DFT results

tetragonal Ge3Si (#115) (P = 8 GPa) was studied in r2SCAN, where its volume equals 20.3 Å³ per atom.